DFT results

When Rb₂BeSnTe₄ (No. 15) is calculated with r2SCAN+rVV10, the shear modulus is 9 GPa and the Young's modulus is 23 GPa.